DFT results

antipolar o-ZrO<sub>2</sub> (Pbca) doped with 3.12 cat.% Sc and with H on 1.56% of the anion sites (stress-free, one quasi-random Zr31ScO63H cell) was studied in r2SCAN+rVV10, where its mean Bader charge on Sc atoms equals 2.11 e, its mean Bader charge on Zr atoms equals 2.69 e, its mean Bader charge on O atoms equals -1.35 e and its mean Bader charge on H atoms equals -0.65 e.